compound, system, functional, remark, result
isolated neutral I–Tl atom pair, "lowest electronic state found, classical scattering by the repulsive part of the potential, by centre-of-mass energy", scalar-relativistic ωB97M-V, not checked against measurements, momentum-transfer cross section (at 100 eV) 6.10 Å²; momentum-transfer cross section (at 300 eV) 4.01 Å²; momentum-transfer cross section (at 1000 eV) 2.35 Å²; momentum-transfer cross section (at 3000 eV) 1.30 Å²
Br atom loss from gaseous GeBrI₂ to form GeI₂, -, CCSD(T)//ωB97X-D3(BJ), not checked against measurements, bond dissociation energy at 0 K 1.60 eV
clean (0001) surface of ruthenium in comparison with amorphous HfO₂ bearing 6.7 OH per square nanometer, "initial uptake of MoO2Cl2 after the inhibitor 3-hexyne (100 Pa; a layer with a one-molecule gap in each cell wherever it stays), precursor at 10 Pa", transition-state theory on rev-vdW-DF2//r2SCAN+rVV10 (no better than guessing on published processes), "this method missed its lab check on sticking probabilities; first steps on ideal surfaces, not a film's selectivity; one patch of a glass that a learned potential made; the limits are for a further step that takes 1 s or no time; this approach missed its lab check on selectivity; uptake on Ru(0001) is rough", lower limit of log10 of the uptake rate on Ru(0001) over that on HfO2 (250 °C) -2.7; lower limit of log10 of the uptake rate on Ru(0001) over that on HfO2 (400 °C) -2.9; lower limit of log10 of the uptake rate on Ru(0001) over that on HfO2 (550 °C) -4.1; upper limit of log10 of the uptake rate on Ru(0001) over that on HfO2 (250 °C) 0.0; upper limit of log10 of the uptake rate on Ru(0001) over that on HfO2 (400 °C) -0.1; upper limit of log10 of the uptake rate on Ru(0001) over that on HfO2 (550 °C) -0.1
diamond cubic Si, "(Va(Si)–Sn(Si)) defect complex, charge 0, spin 1, about D3d symmetry, nucleus: Si with 4 Si at 2.35 to 2.36 Å, 3.89 Å from the atom with the most spin, mean of 12 alike", DD-PBE0 on HSE06 geometries, the ground state is unsure, net spin on the atom (in its Voronoi cell) 0.019 electrons
low-density amorphous InGaZnO₄ (5.53 g/cm³), "Ga atom (bonded to 4 O at 1.84 to 1.88 Å), defect-free, quenched sample 3", r2SCAN with semicore states, such values missed their lab check; a learned potential made the glass, quadrupole coupling C_Q of ⁷¹Ga 13.2 MHz
single B_Al defect 1.1 Å beneath the Al-terminated Al₃Ta(110) surface, -, RPBE on rescaled rev-vdW-DF2 geometries, the same calculation in rev-vdW-DF2 missed its lab check on pure metals, "substitution energy (B taken from gaseous BH3 minus 3/2 H2, Al returned to solid Al) 1.28 eV; segregation energy (from the like site 4.0 Å deep, negative if this site is favored) 0.67 eV"
baddeleyite (ZrO₂), "point defect Al(Zr), net spin 2 μB at charge +1 and 1 μB at charge 0", HISS + one-dimensional multiphonon theory with HSE06 coupling, "the same atoms are lower as another defect; the host also self-traps holes; such values missed their lab check badly, and real capture can be far faster", direct multiphonon capture cross-section at 300 K (hole capture at charge 0) 8.6e-15 cm²
Cu substituting for Al at the metastable form of the Σ5 (310)[001] symmetric tilt grain boundary in θ-CuAl2, one antisite atom per 0.91 nm², GGA-PBEsol, not checked against measurements, segregation energy from a substitutional site in bulk CuAl2 (negative if bound) (most stable site) -0.80 eV